Computed values

Formula, Space group, System, Method, Mean outward displacement of first-shell atoms from the defect site [Å], Maximum atomic displacement in the host lattice [Å]
trigonal WMoSeTe3, P3m1, "neutral missing Se atom, 24-atom host supercell", rev-vdW-DF2, -0.025, 0.035
trigonal TiCoNiSi6, P3m1, "neutral missing Si atom (next to 1 Co, 3 Ni and 6 Si), 36-atom host supercell", PBEsol, -0.016, 0.073
monoclinic ordered Sc0.6In0.4N, C2/m, "neutral missing N atom (site 1 of 3), 30-atom host supercell", PBEsol, 0.048, 0.149
CdZn2S3, R3, "neutral Zn vacancy (site 2 of 2), 24-atom cell", PBE, -0.037, 0.146
Ga3Al5Sb8, Cm, "neutral Al vacancy (site 3 of 4), 32-atom cell", r²SCAN, -0.177, 0.225
tetragonal ordered GaP0.25As0.75, I-42m, "neutral missing As atom (site 2 of 2), 32-atom host supercell", PBE, -0.097, 0.527
cubic germanium nitride (Ge3N4), I-43d, "neutral missing N atom, 28-atom host supercell", PBEsol, -0.102, 0.142
MnSnO4, P2/m, "neutral Mn vacancy, 24-atom cell", PBEsol, 0.227, 0.417
hexagonal Be2YN2Br, P-6m2, "neutral missing Y atom, 24-atom host supercell", r²SCAN, 0.055, 0.323
monoclinic ordered Zr0.2Ti0.8N, C2/m, "neutral missing Ti atom (site 2 of 2), 30-atom host supercell", r²SCAN, 0.100, 0.136
orthorhombic ordered Hf0.5Ti0.5N, Pmmn, "neutral missing Ti atom, 32-atom host supercell", PBEsol, 0.056, 0.105
trigonal Ge2Sn, P-3m1, "neutral missing Ge atom (next to 3 Ge and 1 Sn), 24-atom host supercell", PBE, -0.558, 2.026
cubic NiTi2, Fm-3m, "neutral Ni-on-Ti antisite defect, 24-atom host supercell", PBEsol, 0.109, 0.223
orthorhombic ordered Ta1.5Nb0.5O5, Amm2, "neutral missing Ta atom (site 1 of 3), 28-atom host supercell", PBEsol, -0.140, 0.845
TiPtGe, R3m, "neutral Pt-on-Ge antisite, under -0.5% of biaxial strain in the (111) plane, 24-atom cell", PBEsol, 0.101, 0.131
trigonal ordered In0.25Ga0.75S, P3m1, "neutral missing S atom (site 3 of 4), 32-atom host supercell", PBE+D3(BJ), -0.162, 0.164